Simulation summary

compound, system, method, remark, result
oxygen monovacancy in the near-interface region of HfO2/SiO2 on (001) Si0.75Ge0.25 under Si-matched in-plane strain, "0.7 Å into the amorphous SiO2 from interface 1, the upper (001) face of Si0.75Ge0.25 against SiO2, total charge 0, reaction: Si-Si + HF → Si-F + H-Si", r2SCAN+rVV10, one path at one site in one model; not checked against measurements, forward barrier 1.09 eV
conversion of adsorbed Mo(acac)3 into adsorbed Mo(acac)2 plus adsorbed acac on Mo(110) covered beforehand with 8.0 CO per nm², "1.75 nm² cell, acac: acetylacetonate", RPBE//rev-vdW-DF2, a lower path may have been missed; any barrier to entering the layer is left out, energy of the transition state relative to the gas-phase reactant 3.26 eV